DFT results

Within ωB97M-V//r2SCAN+rVV10, the reaction O-Si(nPr)(OMe)2* + H → O-Si(nPr)(OMe)* + MeOH (ligand's removal by a hydrogen atom; following O-H* + Si(nPr)(OMe)3 → O-Si(nPr)(OMe)2* + MeOH; the grafted Si is bonded to one O of the surface) on α-cristobalite SiO2(101) with 4.9 single Si-OH groups per nm² (1.63 nm² surface cell) (remark: not checked against measurements) is found to have an Ea (relative to the adsorbed state) of 1.50 eV, a ΔE‡ measured from the infinitely separated reactants of 1.54 eV, a barrier for the back reaction of the adsorbed products of 0.85 eV and an effective energy barrier including the desorption step (largest climb from any state to any later state) of 1.54 eV.
The etch step (*Si)3SiH + HBr(g) → (*Si)3SiBr + H2(g) (HBr replacing H) on Si(111), with one H on each top Si atom (1.15 nm² cell) was studied in rev-vdW-DF2//r2SCAN+rVV10 (remark: r2SCAN+rVV10 missed its lab check on barriers), where its activation energy Ea, referenced to the adsorbed state equals 1.14 eV, its relative energy of the transition state, with the separated reactants as zero equals 0.99 eV, its ETS − E_products(ads) equals 2.00 eV and its overall activation barrier including product desorption (maximum energy increase from any state to a subsequent one) equals 1.14 eV.